DFT results

LDA gives CB4Cl6O (R3m) (at 1 GPa) (remark: doubtful) a m_h* (harmonic average over directions) of 5.880 m₀. r2SCAN gives Sr2MgH6 (P-3m1) (uniaxial [11-20] strain of -1%) (remark: doubtful) a m_h* (harmonic average over directions) of 0.883 m₀. PBEsol predicts that Ba3SnO4 (Amm2) has a m_h* (harmonic average over directions) of 0.661 m₀ and a median photon energy of the optical transitions of 6.257 eV. r2SCAN gives Mg2PN3 (Cmc21) (+2.4% biaxial strain in the (100) plane, other dimensions held) a m_h* (harmonic average over directions) of 1.196 m₀, an E_strain of 13.26 meV per atom and an average in-plane stress (tensile positive) of 8.271 GPa. SOGGA predicts that Sr2SiGeH12 (R-3m) (+2.4% biaxial strain in the (0001) plane) (remark: doubtful) has a m_h* (harmonic average over directions) of 0.544 m₀. PBEsol predicts that RbNaZnTe2 (C2/c) has a m_h* (harmonic average over directions) of 0.732 m₀. LDA predicts that Pb3S2Se (C2/c) (remark: doubtful: the gap is so narrow that the bands may be inverted) has a m_h* (harmonic average over directions) of 0.095 m₀. r2SCAN predicts that Cs4Li3AgTi2Te8 (C2) (-2% isotropic strain within the (001) plane) has a m_h* (harmonic average over directions) of 0.897 m₀, an E_strain of 2.938 meV per atom and an average in-plane stress (tensile positive) of -0.620 GPa. LDA gives Pb2SnTi3O9 (Cmmm) a m_h* (harmonic average over directions) of 0.431 m₀. PBEsol gives ScAl6BP8 (P3m1) a m_h* (harmonic average over directions) of 0.439 m₀. r2SCAN predicts that Ca3Sc2O6 (I4/mmm) has a m_h* (harmonic average over directions) of 1.251 m₀. r2SCAN predicts that AlGaO3 (C2/c) ((001) plane strained biaxially by +1.6%, remaining dimensions unchanged) has a m_h* (harmonic average over directions) of 2.053 m₀, an E_strain of 6.693 meV per atom and an average in-plane stress (tensile positive) of 7.108 GPa. PBEsol gives an isolated sheet of WMoS3Se (uniaxial strain ε_yy = +1%, y in-plane and ⊥ shortest lattice vector) a m_h* (harmonic average over directions) of 0.499 m₀, an E_strain of 1.193 meV per atom and a σ_2D (uniaxial, tensile positive) of 1.305 N/m. LDA gives LiTiPtGa (F-43m) (at the lattice parameters of LiZrPtGa) (remark: doubtful) a m_h* (harmonic average over directions) of 1.095 m₀. r2SCAN+D3(BJ) predicts that CaVI4 (P2/m) has a m_h* (harmonic average over directions) of 2.621 m₀, a G_VRH of 9.67 GPa, an isotropic Young's modulus in the Voigt–Reuss–Hill (VRH) scheme of 24.25 GPa, a maximum atom-resolved spin moment of 2.673 Bohr magnetons and a polycrystalline Poisson's ratio ν (Hill average) of 0.253. TPSS predicts that 15R-ZnS ((0001) plane strained biaxially by +4.5%, remaining dimensions unchanged) has a m_h* (harmonic average over directions) of 0.407 m₀. Experimentally, unstrained ZnS (phase not stated) has a hole mass of 0.58 m_e (300 K, zincblende and wurtzite not distinguished). HSE06 predicts that Sr2AlNbO6 (C2/m) (remark: doubtful) has a m_h* (harmonic average over directions) of 1.211 m₀. r2SCAN gives ZnNbVO6 (Cm) a m_h* (harmonic average over directions) of 1.552 m₀. rVV10 gives hexachlorobenzene (C6Cl6) (remark: doubtful) a m_h* (harmonic average over directions) of 1.863 m₀. PBEsol gives Al6GaP4As3 (R3m) (-0.8% biaxial strain in the (0001) plane) a m_h* (harmonic average over directions) of 0.287 m₀, an E_strain of 1.570 meV per atom and an average in-plane stress (tensile positive) of -1.441 GPa. r2SCAN+D3(BJ) predicts that C6H6N2O2 (Pna21) (at 2 GPa) (remark: doubtful: two programs disagree under rVV10) has a m_h* (harmonic average over directions) of 4.654 m₀. LDA predicts that C2H8N2 (P21/c) (at p = 2 GPa) (remark: doubtful) has a m_h* (harmonic average over directions) of 1.070 m₀. rVV10 gives C6H6In2F2Se4 (P-1) (at p = 1 GPa) (remark: doubtful) a m_h* (harmonic average over directions) of 2.321 m₀. rVV10 gives Mo3Se2S2Te2 (Cm) (at p = 4.5 GPa) a m_h* (harmonic average over directions) of 0.847 m₀.